| compound | space group | theory | remark | computed gap between filled and empty bands at the mesh's k-points, which can be wider than the band gap (0 if under 0.1 eV) [eV] |
|---|---|---|---|---|
| orthorhombic Co2 Er1 P1 | Pnma, No. 62 | DFT (PBE) | 4f levels left out | 0.00 |